Crystal, Space group, Functional, Result
BaMo₂O₂(P₂O₇)₂, "P2₁/c, #14", r2SCAN+U, Ba root mean square displacement (1D RMSD) at 0 K 0.046 Å; Mo root mean square displacement (1D RMSD) at 0 K 0.034 Å; P root mean square displacement (1D RMSD) at 0 K 0.041 Å; O root mean square displacement (1D RMSD) at 0 K 0.062 Å
BaFe₂(PO₄)₂, "P1, #1", r2SCAN+U, Ba root mean square displacement (1D RMSD) at 0 K 0.040 Å; Fe root mean square displacement (1D RMSD) at 0 K 0.043 Å; P root mean square displacement (1D RMSD) at 0 K 0.040 Å; O root mean square displacement (1D RMSD) at 0 K 0.058 Å
carbon dioxide (CO₂), "P4₂/mnm, #136", r2SCAN+rVV10, C root mean square displacement (1D RMSD) at 0 K 0.078 Å; O root mean square displacement (1D RMSD) at 0 K 0.091 Å
CaCuP₂O₇, "P2₁/c, #14", r2SCAN, Ca root mean square displacement (1D RMSD) at 0 K 0.051 Å; Cu root mean square displacement (1D RMSD) at 0 K 0.041 Å; P root mean square displacement (1D RMSD) at 0 K 0.040 Å; O root mean square displacement (1D RMSD) at 0 K 0.057 Å
1T-titanium(IV) telluride, -, r2SCAN+rVV10, Ti root mean square displacement (1D RMSD) at 0 K 0.048 Å; Te root mean square displacement (1D RMSD) at 0 K 0.037 Å
Ca3Ta2O8, C2/c, r2SCAN, Ca root mean square displacement (1D RMSD) at 0 K 0.048 Å; Ta root mean square displacement (1D RMSD) at 0 K 0.029 Å; O root mean square displacement (1D RMSD) at 0 K 0.059 Å
weberite-type Ag₂NiCrF₇, "Imma, #74", r2SCAN+U, Ag root mean square displacement (1D RMSD) at 0 K 0.050 Å; Ni root mean square displacement (1D RMSD) at 0 K 0.042 Å; Cr root mean square displacement (1D RMSD) at 0 K 0.038 Å; F root mean square displacement (1D RMSD) at 0 K 0.066 Å
Na4Ag2AsP, Amm2, r2SCAN, Na root mean square displacement (1D RMSD) at 0 K 0.077 Å; Ag root mean square displacement (1D RMSD) at 0 K 0.046 Å; As root mean square displacement (1D RMSD) at 0 K 0.046 Å; P root mean square displacement (1D RMSD) at 0 K 0.057 Å
Ca₂ZnBiN, "P4/mmm, #123", r2SCAN, Ca root mean square displacement (1D RMSD) at 0 K 0.050 Å; Zn root mean square displacement (1D RMSD) at 0 K 0.053 Å; Bi root mean square displacement (1D RMSD) at 0 K 0.034 Å; N root mean square displacement (1D RMSD) at 0 K 0.062 Å
Pb₂CdBr₆, "P3̄, #147", r2SCAN+rVV10, Pb root mean square displacement (1D RMSD) at 0 K 0.044 Å; Cd root mean square displacement (1D RMSD) at 0 K 0.050 Å; Br root mean square displacement (1D RMSD) at 0 K 0.052 Å
Lu₃ScO₆, "R3̄, #148", r2SCAN, Lu root mean square displacement (1D RMSD) at 0 K 0.028 Å; Sc root mean square displacement (1D RMSD) at 0 K 0.039 Å; O root mean square displacement (1D RMSD) at 0 K 0.053 Å
Si2ON2, Cmc21, r2SCAN, Si root mean square displacement (1D RMSD) at 0 K 0.038 Å; O root mean square displacement (1D RMSD) at 0 K 0.057 Å; N root mean square displacement (1D RMSD) at 0 K 0.049 Å
LuCoGa₅, "P4/mmm, #123", r2SCAN, Lu root mean square displacement (1D RMSD) at 0 K 0.030 Å; Co root mean square displacement (1D RMSD) at 0 K 0.040 Å; Ga root mean square displacement (1D RMSD) at 0 K 0.043 Å
Na(H₃PO₄)(HSO₄), "P2₁, #4", r2SCAN+rVV10, Na root mean square displacement (1D RMSD) at 0 K 0.071 Å; H root mean square displacement (1D RMSD) at 0 K 0.132 Å; P root mean square displacement (1D RMSD) at 0 K 0.050 Å; S root mean square displacement (1D RMSD) at 0 K 0.048 Å; O root mean square displacement (1D RMSD) at 0 K 0.070 Å
potassium tetrafluoroaurate(III) (KAuF₄), "I4/mcm, #140", r2SCAN, K root mean square displacement (1D RMSD) at 0 K 0.061 Å; Au root mean square displacement (1D RMSD) at 0 K 0.038 Å; F root mean square displacement (1D RMSD) at 0 K 0.074 Å
W₂Te₃Se, "Pm, #6", r2SCAN+rVV10, W root mean square displacement (1D RMSD) at 0 K 0.029 Å; Te root mean square displacement (1D RMSD) at 0 K 0.035 Å; Se root mean square displacement (1D RMSD) at 0 K 0.038 Å
Ba2CuTeO6, P-1, r2SCAN, Ba root mean square displacement (1D RMSD) at 0 K 0.038 Å; Cu root mean square displacement (1D RMSD) at 0 K 0.041 Å; Te root mean square displacement (1D RMSD) at 0 K 0.029 Å; O root mean square displacement (1D RMSD) at 0 K 0.061 Å
Ti₃TaC₄, "Pm3̄m, #221", r2SCAN, Ti root mean square displacement (1D RMSD) at 0 K 0.036 Å; Ta root mean square displacement (1D RMSD) at 0 K 0.025 Å; C root mean square displacement (1D RMSD) at 0 K 0.050 Å
AgNiAuO4, Imma, r2SCAN+U, Ag root mean square displacement (1D RMSD) at 0 K 0.044 Å; Ni root mean square displacement (1D RMSD) at 0 K 0.040 Å; Au root mean square displacement (1D RMSD) at 0 K 0.028 Å; O root mean square displacement (1D RMSD) at 0 K 0.057 Å
downeyite (selenium(IV) oxide), -, r2SCAN+rVV10, Se root mean square displacement (1D RMSD) at 0 K 0.042 Å; O root mean square displacement (1D RMSD) at 0 K 0.066 Å
MnO2, Fd-3m, r2SCAN+U, Mn root mean square displacement (1D RMSD) at 0 K 0.035 Å; O root mean square displacement (1D RMSD) at 0 K 0.050 Å
Cu₂Mg₁₁O₁₃, "C2/m, #12", r2SCAN, Cu root mean square displacement (1D RMSD) at 0 K 0.039 Å; Mg root mean square displacement (1D RMSD) at 0 K 0.047 Å; O root mean square displacement (1D RMSD) at 0 K 0.052 Å
Nb4Co4Si7, I4/mmm, r2SCAN, Nb root mean square displacement (1D RMSD) at 0 K 0.032 Å; Co root mean square displacement (1D RMSD) at 0 K 0.037 Å; Si root mean square displacement (1D RMSD) at 0 K 0.045 Å
Ti₆O, "P3̄1c, #163", r2SCAN, Ti root mean square displacement (1D RMSD) at 0 K 0.042 Å; O root mean square displacement (1D RMSD) at 0 K 0.051 Å